Simulation summary

Ag8Cu8Hg8CrGe7S32 in I-4
functional: r²SCAN
bulk modulus B: 69 GPa

Co17Y2 in R-3m
functional: r²SCAN
maximum local magnetic moment: 1.96 μ_B
volume magnetization μ0M: 1.40 T
Fermi-level spin polarization magnitude: 65 %
E(lowest non-FM order) − E(FM): 100 meV per magnetic atom
measured: saturation magnetisation = 1.26 T (Th2Zn17 type)

AlCuNi in Cmcm
functional: r²SCAN
mean energy for a set of vacant lattice sites: 1.30 eV

strontium gallium tantalate (Sr2GaTaO6) in I4/m
functional: r²SCAN
energy of the self-trapped electron level below the conduction band edge: 1.59 eV
stabilization energy due to electron self-trapping: 0.56 eV
self-trapping energy of a metal- or metalloid-centered electron polaron: 0.56 eV

Ge6InSe8 in R-3
functional: r²SCAN+rVV10
average volume per atom: 25.2 Å³/atom

BBeTa in P-6m2
functional: r²SCAN
ΔEf: -0.72 eV atom⁻¹

BaLa2Se4 in I-42d
functional: r²SCAN+rVV10
average volume per atom: 28.4 Å³/atom

HfMnNi6 in P63/mmc
functional: r²SCAN
elastic shear modulus: 86 GPa
Young modulus: 222 GPa

Ga6In3Se8 in Pm, non-spin-polarized
functional: r²SCAN
ΔEf: -0.55 eV atom⁻¹

AlCoSi in P21/m
functional: r²SCAN
ΔEf: -0.36 eV atom⁻¹

BaCs4I6 in R-3c
functional: the study of doping limits (r²SCAN+rVV10, against HSE06's band edges)
CBM energy minus n-type Fermi-level pinning energy: -0.05 eV
p-type Fermi-level pinning energy above the valence-band maximum: 0.76 eV
max(n-type doping limit below CBM, p-type doping limit above VBM): 0.76 eV

(001)-oriented BaCaNi surface in P21/m
functional: RPA, on RPBE's structures
adsorption energy of CO in the random phase approximation: -0.64 eV